Simulation summary

Q: What does PBE give for the lanthanum scandium aluminum oxide LaScAl2O6 [#44]?
A: The calculated minimum direct band gap is 3.748 eV.

Task: estimate the MACE-MPA-0 (machine-learned potential) result for AgLi2Sb [Fm-3m].
Answer: frequency of the lowest Γ-point optical mode (negative values denote imaginary frequencies) 38.05 1/cm

Task: estimate the PBE+U result for the gadolinium aluminum germanide Gd2Al3Ge4 [#64].
Answer: ΔH_f -0.4 eV per atom

Task: estimate the r2SCAN result for Sr2ZrPbS6 [P-3m1] (at 4.5 GPa).
Answer: D(E) averaged from about 0.2 eV below to about 0.2 eV above E_F 0.140 states/eV per atom

Task: estimate the PBE result for the indium gallium phosphide InGa2P3 [#186] (at the lattice parameters of InGa2As3).
Answer: elastic stiffness constant C44 30.85 GPa, ν_VRH 0.123, polycrystalline longitudinal sound velocity 4.661 km/s, polycrystalline transverse sound velocity 3.056 km/s and Θ_D (elastic) 337.7 K

Task: estimate the r2SCAN result for ZnSn3O4 [P4mm] (remark: doubtful).
Answer: electron band mass 0.52 m₀

Q: What does GW (G0W0@PBE) give for ScAl3O6 [P-3m1] (-3% biaxial strain in the (0001) plane, other dimensions held)?
A: The calculated minimum direct band gap is 7.226 eV.

Q: What does PBEsol give for the magnesium cadmium oxide Mg3CdO4 [#221] (+2% biaxial strain in (110), no Poisson relaxation) (remark: without LO-TO splitting)?
A: The ω_max(Γ) is 540 1/cm.

Q: What does PBE give for NiPt3GeSi3 [#6] (biaxially strained by -1.2% in the (010) plane)?
A: The maximum first-shell Ni–neighbour separation r_max is 2.965 angstrom and the ε_zz (z normal to the (010) plane) is 1.341 %.

Task: estimate the PET-OMAD-S (machine-learned potential) result for the lithium zirconium iridium boride Li3Zr2Ir3B [#160].
Answer: bulk modulus B_0 143 GPa

Task: estimate the Stillinger-Weber (force field) result for the mercury zinc sulfide HgZnS2 [#156] (uniaxial [0001] strain of -0.8%) (remark: without LO-TO splitting).
Answer: ω_max(Γ) 453 1/cm

Task: estimate the r2SCAN result for a free-standing 2D crystal of P (uniaxially strained by +1.6% along a shortest lattice vector).
Answer: calculated minimum direct band gap 0.883 eV